{"compound": "cubic ScNi2Sb", "space_group": "Fm-3m", "system": "(110)-oriented surface, 8.7 Å film", "method": "DFT (PBEsol)", "γ_surf [J m-2]": 1.23}
{"compound": "tetragonal Rh4NiIn5", "space_group": "P4/mmm", "system": "(110)-oriented surface, 8.8 Å film", "method": "HSE06 hybrid DFT", "remark": "doubtful: it includes the strain energy of another functional's geometry", "γ_surf [J m-2]": 1.26}
{"compound": "hexagonal Sc4GaGeC2", "space_group": "P-6m2", "system": "(11-20)-oriented surface, 6.5 Å film", "method": "HISS", "remark": "doubtful: it includes the strain energy of another functional's geometry", "γ_surf [J m-2]": 1.51}
{"compound": "Y3Sc2InN6", "space_group": "Cmmm", "system": "(010) surface, 7.1 Å film", "method": "HSEsol", "remark": "doubtful: it includes the strain energy of another functional's geometry", "γ_surf [J m-2]": 1.23}
{"compound": "NbAu2", "space_group": "P6/mmm", "system": "(11-20) surface, 11.6 Å film", "method": "r2SCAN+SOC", "γ_surf [J m-2]": 1.97}
{"compound": "hexagonal Cu3Sn", "space_group": "P6_3/mmc", "system": "(11-20)-oriented surface, 5.5 Å film", "method": "DFT-LDA", "remark": "doubtful: it includes the strain energy of another functional's geometry", "γ_surf [J m-2]": 1.45}
{"compound": "tetragonal Ba2SeTe", "space_group": "P4/mmm", "system": "(110)-oriented surface, 6.8 Å film", "method": "DFT (PBEsol)", "γ_surf [J m-2]": 0.28}
{"compound": "trigonal PtAgBi2", "space_group": "P-3m1", "system": "(10-10)-oriented surface, 11.5 Å film", "method": "WC", "remark": "doubtful: it includes the strain energy of another functional's geometry", "γ_surf [J m-2]": 0.70}
{"compound": "tetragonal Hf2In5", "space_group": "P4/mbm", "system": "(100)-oriented surface, 10.2 Å film", "method": "MACE-MPA-0 (machine-learned potential)", "γ_surf [J m-2]": 1.01}
{"compound": "tetragonal Sc4Ru3Si", "space_group": "P4/mmm", "system": "(110)-oriented surface, 4.6 Å film", "method": "DFT (PBEsol)", "γ_surf [J m-2]": 1.88}
{"compound": "alpha-cristobalite BeF2", "space_group": "P41212", "system": "(001) surface, 6.6 Å film", "method": "DFT-LDA", "remark": "doubtful: it includes the strain energy of another functional's geometry", "γ_surf [J m-2]": 0.87}
{"compound": "SrCuGe", "space_group": "I41md", "system": "(110) surface, 7.6 Å film", "method": "SevenNet-0 (machine-learned potential)", "γ_surf [J m-2]": 0.67}
{"compound": "tetragonal MgZn2Se3", "space_group": "I-4m2", "system": "(100)-oriented surface, 4.0 Å film", "method": "DFT (PBEsol)", "γ_surf [J m-2]": 0.36}
{"compound": "tetragonal Pt8Sn", "space_group": "I4/mmm", "system": "(001)-oriented surface, 4.0 Å film", "method": "HSE06 hybrid DFT", "remark": "doubtful: it includes the strain energy of another functional's geometry", "γ_surf [J m-2]": 1.86}
{"compound": "trigonal Sc6Sn2O", "space_group": "P-3m1", "system": "(0001)-oriented surface, 20.4 Å film", "method": "DFT-LDA", "remark": "doubtful: it includes the strain energy of another functional's geometry", "γ_surf [J m-2]": 1.55}
{"compound": "cubic TiNb2Mo", "space_group": "Fm-3m", "system": "(110)-oriented surface, 9.1 Å film", "method": "PET-OMAD-S (machine-learned potential)", "γ_surf [J m-2]": 2.22}
{"compound": "cubic VMo3", "space_group": "Fm-3m", "system": "(110)-oriented surface, 4.4 Å film", "method": "HSE06 hybrid DFT", "remark": "doubtful: it includes the strain energy of another functional's geometry", "γ_surf [J m-2]": 3.18}
{"compound": "tetragonal Pd2Au2Bi", "space_group": "P4/mbm", "system": "(100)-oriented surface, 10.8 Å film", "method": "HSE06 hybrid DFT", "remark": "doubtful: it includes the strain energy of another functional's geometry", "γ_surf [J m-2]": 0.96}
{"compound": "YAlO3", "space_group": "Pmc21", "system": "(010) surface, 11.3 Å film", "method": "vdW-DF", "remark": "doubtful: it includes the strain energy of another functional's geometry", "γ_surf [J m-2]": 1.38}
{"compound": "monoclinic Na2ZnPH", "space_group": "P2_1/m", "system": "(100)-oriented surface, 12.0 Å film", "method": "HISS", "remark": "doubtful: it includes the strain energy of another functional's geometry", "γ_surf [J m-2]": 0.29}
{"compound": "tetragonal Ta4Mn", "space_group": "I4/m", "system": "(110)-oriented surface, 5.1 Å film", "method": "HSE06 hybrid DFT", "remark": "doubtful: it includes the strain energy of another functional's geometry", "γ_surf [J m-2]": 3.07}
{"compound": "monoclinic RhPt8Pd2", "space_group": "C2/m", "system": "(100)-oriented surface, 6.8 Å film", "method": "r2SCAN meta-GGA", "γ_surf [J m-2]": 1.92}
{"compound": "tetragonal RhAu8", "space_group": "I4/mmm", "system": "(001)-oriented surface, 8.1 Å film", "method": "DFT (PBEsol)", "γ_surf [J m-2]": 1.38}
{"compound": "monoclinic OsSbTe", "space_group": "P2_1/c", "system": "(100)-oriented surface, 12.1 Å film", "method": "PET-OMat-S (machine-learned potential)", "γ_surf [J m-2]": 1.05}